amorphous In-Ga oxide (In:Ga = 3:1), O atom (bonded to 3 In and 1 Ga; to 2 In and 1 Ga without the defect; 3.02 Å from the defect) at an O vacancy holding one H (charge -1; as H on metal; the missing O was bonded to 3 In and 1 Ga; nearest metals In at 2.1 Å, Ga at 2.2 Å, In at 2.5 Å, In at 2.7 Å and In at 3.7 Å)
functional: LAK on r2SCAN geometries
remark: such values missed their lab check; a learned potential made the glass; it may ionize in a larger cell; metals trap two of the electrons, and in HSE06 such forms are almost never as stable as charge +1
electric quadrupole coupling constant C_Q of the O-17 nucleus: -3.75 MHz

gas-phase silylation CoCp(CO)2 + SiH4 → Co(SiH3)(CO)2 + CpH
functional: ωB97M-V//ωB97X-D3(BJ)
remark: not checked against measurements; a ground state's spin is unsure
enthalpy of reaction at 298 K: 174.1 kJ mol⁻¹
reaction free energy ΔG at 100 °C and 1 bar: 146.7 kJ mol⁻¹
reaction free energy ΔG at 200 °C and 1 bar: 139.6 kJ mol⁻¹
reaction free energy ΔG at 300 °C and 1 bar: 132.6 kJ mol⁻¹
reaction free energy ΔG at 400 °C and 1 bar: 125.5 kJ mol⁻¹

gaseous SiF2(OiPr)⁻, singlet, anion of: difluoro(isopropoxo)silicon
functional: ωB97X-D3(BJ)
zero point energy (ZPE): 2.817 eV

monoclinic hafnia, P substitutional on O, at the O site with 3 Hf neighbors (average distance 2.08 Å), spin moment 0 μB in the +3 charge state and 1 μB in the +2 charge state, with the +3 charge state in a metastable structure
functional: DD-r2SCAN
remark: it has rearranged away from the named sites; one charge is never the lowest (negative U)
mass-weighted displacement ΔQ between charge states +3 and +2: 5.43 amu^½ Å
maximum ionic displacement between the +3 and +2 charge states: 0.63 Å